Computed values

Formula	System	Method	Nearest-neighbour distance dNN of Pt (neighbour: O), charge +4 [Å]	Displacement of Pt from the lattice site in charge state +4 [Å]	Nearest-neighbour distance dNN of Pt (neighbour: O), charge +1 [Å]	Displacement of Pt from the lattice site in charge state +1 [Å]	Nearest-neighbour distance dNN of Pt (neighbour: O), charge 0 [Å]	Displacement of Pt from the lattice site in charge state 0 [Å]
tetragonal lead(II) titanate	substitutional Pt on the Pb site	hybrid DFT (HSE06)	1.90	1.18	1.91	1.31	2.00	1.46